DFT results

Crystal, Symmetry, Case, Functional, Result
ordered Zr0.25Hf0.75O2, #21, -, SevenNet-l3i5+D3(BJ) (machine-learned potential), formation energy -3.53 eV per atom
Nb2Zr2Pb2SrO12, #166, keeping the Ba2SrZr2Nb2O12 lattice, DFT-PBEsol, hole mass (harmonic mean over directions) 1.569 m_e